Q: What does HSE06 give for gamma-MoC (P-6m2) (ε_biax = +3% in the (10-10) plane, all other strains zero)?
A: The electronic density of states near the Fermi level (within about 0.2 eV) is 0.159 states/eV per atom, the avg. Fermi velocity v_F is 5.910 10⁵ m/s, the strain energy per atom is 51.78 meV/atom and the average in-plane normal stress (+ tensile, − compressive) is 25.88 GPa.

Task: estimate the HSE06 result for Mg5Si (P-62m).
Answer: volume 21 Å³/atom

Q: What does LDA (VWN) give for Ni2Rh3TiHf2B (Amm2) (remark: doubtful: it includes the strain energy of another functional's geometry)?
A: The mixing energy relative to Hf3Rh3Ni2B and Ti3Rh3Ni2B in the P-62m structure is 13.46 meV/atom.

Q: What does SevenNet-l3i5 (machine-learned potential) give for Au2RbKCs2P2 (Pm)?
A: The E_f is -0.5 eV atom⁻¹.

Task: estimate the r²SCAN result for Si5C (I-4m2) (at 5 GPa).
Answer: length of lattice vector a 3.530 Å, lattice constant c 15.24 Å, calculated density 2.666 g cm⁻³, ⟨d_NN⟩ 2.137 Å, min. Si–1NN distance 2.017 Å and maximum first-shell bond length around silicon 2.269 Å

Q: What does EAM (force field) give for Ta7Mo (Cmmm) (-0.8% biaxial strain in the (010) plane) (remark: without LO-TO splitting)?
A: The highest phonon wavenumber at q = 0 (without LO–TO splitting) is 188 cm^-1.

Task: estimate the HSE06 result for NbSe (P6_3/mmc).
Answer: lowest optical phonon frequency at Γ (imaginary shown as negative) 134.8 cm^-1

Task: estimate the rVV10 result for TiTe2 (P6_3mc) (+3% biaxial strain parallel to (0001)).
Answer: lowest optical phonon frequency at Γ (imaginary shown as negative) 18.83 cm^-1